DFT results

[WC] Ti3ZrCrN5 in Cm: spin polarisation in the vicinity of the Fermi level = 4.90 %, highest spin moment of any atom = 1.822 μB
[r²SCAN] half-Heusler NiMnSb in F-43m, No. 216, Cu replacing Ni (Cu_{Ni}), 25% Cu (remark: doubtful: the average over energy may be far from the value at the Fermi level itself, and can even change the other way): spin polarisation in the vicinity of the Fermi level = 69.86 %
[r2SCAN+rVV10] CeB6 in Pm-3m (remark: doubtful): spin polarisation in the vicinity of the Fermi level = 70.53 %
[r²SCAN] C1b AuMnSn, neutral Sn vacancy (V_{Sn}), 24-atom cell (remark: doubtful): spin polarisation in the vicinity of the Fermi level = 6.58 %, total spin magnetic moment of the cell = 35.05 μB